Calculated properties

Ir (R-3m) was studied in DFT (r2SCAN), where its ΔH_f equals 0.06 eV atom⁻¹.

Within DFT (r2SCAN), Co4Si2Y (P42/mnm) is found to have a resistivity × MFP, worst axis of 17.9 ×10⁻¹⁶ Ω m² and a transport spin polarisation of 49 %.

YTaSn (P4/nmm) was studied in DFT (r2SCAN), where its mean Bader basin volume V_Bader of Y equals 17.6 Å^3, its mean Bader basin volume V_Bader of Ta equals 20.6 Å^3 and its mean Bader basin volume V_Bader of Sn equals 33.2 Å^3.

Within DFT (r2SCAN), the 121Sb nuclear gamma resonance (NGR) spectrum of Ca2Pt3RhSb4 (P-4m2) is found to have an average isomer shift relative to InSb of 0.76 mm/s.

Within DFT (r2SCAN), Na2CdCl4 (Pbam) is found to have a DOS effective mass m_d* of the conduction band of 0.44 m₀, an effective conduction band density of states (300 K) of 7.3e+18 cm^-3, a spacing of the two lowest CBs of 0.81 eV, a valence-band hole effective mass of 3.2 m₀, a density-of-states mass m_d* for holes of 7.3 m₀ and an effective density of states at the valence band edge at 300 K of 4.9e+20 cm^-3.

Within DFT (r2SCAN), As2CaFe2 (I4/mmm) is found to have a net magnetization of 0.00 μ_B/atom.

Within DFT (r2SCAN), Ag2AlGa (C2/c) is found to have a plasma frequency ω_p of 6.84 eV, a square root of the mean-square Fermi velocity of 10.9 ×10⁵ m/s, an interconnect figure of merit ρλ of 12.0 ×10⁻¹⁶ Ω m², a smallest intraband plasma frequency of 6.62 eV, a maximum Drude plasma frequency of 7.00 eV and a ρ × λ (best axis) of 11.6 ×10⁻¹⁶ Ω m².

Within r²SCAN+rVV10 shifted to the HSE06 gap, HfRb2Se3 (Cmcm) is found to have a calculated excess of the optical onset over the energy gap of 0.02 eV, a direct absorption edge (α = 10 μm⁻¹) of 2.47 eV, a direct contribution to the absorption coefficient at 589 nm of 0.00 per μm and an ideal PCE at 0.5 μm absorber thickness (direct transitions only) of 16.1 %.